Computed values

* W on Ga's site near the interface of amorphous HfO2 on amorphous InGa3Zn2O8, 5.8 Å into the amorphous InGa3Zn2O8 from interface 1: HSE06 (remark: one site in one model; one charge is only metastable; the glass itself may hold the carrier; includes a wider rearrangement of the stack; this method missed its lab check) Fermi level above the amorphous InGa3Zn2O8 VBM at which charge states +3 and +2 have equal formation energy 2.96 eV